First-principles data

* cubic gallium monoarsenide, O-Sn pair (OAs–SnGa), charge +1, spin 1/2, about C3v symmetry, nucleus: As with 4 Ga at 2.45 to 2.46 Å, 6.26 Å from the atom with the most spin, mean of 3 alike: r2SCAN on HSE06 geometries (remark: this charge is never the stable one; the isotropic part lacks core polarization; in a test radical the isotropic part was over 25% off the all-electron value) ⁷⁵As isotropic hyperfine coupling constant a_iso 24.2 MHz, ⁷⁵As dipolar hyperfine coupling A_dip (A∥ = A_iso + 2A_dip) 8.36 MHz